Simulation summary

Crystal & Symmetry & System & Theory & Remark & Computed energy band gap [eV] \\
\hline
ZrTaN$_{2}$ & P$\bar{6}$m2, #187 & cell parameters taken from HfZrN$_{2}$ & LAK & - & 0.0 \\
Fe$_{2}$MoB$_{4}$ & Immm, #71 & ε_[001] = +1.5%, uniaxial & GGA-PBEsol & - & 0.0 \\
NiPtCoFe & Pmmm, #47 & ε$_{biax}$ = +2.4% in the (010) plane & GGA-PBEsol & - & 0.0 \\
Ni$_{2}$FeTeO$_{6}$ & R3, #146 & ε$_{biax}$ = -2% in the (0001) plane & GGA-PBE & not the ground state & 0.0 \\